Calculated properties

Hf2Zr2RuRh3 (Cm) (2 + 2 superlattice) was studied in DFT (PBEsol), where its density of states within about 0.4 eV of the Fermi energy equals 0.493 states/eV per atom.
Within r2SCAN meta-GGA, Al3 Cu1 Ti2 (P-6m2) is found to have a calculated density of 4.377 g/cc, a mean distance to the closest neighbouring atom of 2.589 Å, a unit cell dimension a of 4.276 Å, a unit-cell edge length c of 5.757 Å and an average distance d_avg from Ti to the 14 nearest atoms of 2.861 Å.